Computed values

At the r2SCAN level, Ba₂Pd₂SeS₃ in No. 6 shows a calculated density of 5.179 g cm⁻³, a ⟨dNN⟩ of 2.583 Å, a unit-cell edge length a of 6.372 Å, a length of lattice vector b of 5.693 Å, a c of 6.456 Å and a conventional-cell β of 114.9 °.
According to PBEsol, FeRu₂Ir₈ in No. 8 (remark: not the ground state) has a calculated density of 19.84 g cm⁻³, a ⟨dNN⟩ of 2.658 Å, a unit-cell edge length a of 8.488 Å, a length of lattice vector b of 3.796 Å, a c of 9.669 Å and a conventional-cell β of 105.3 °.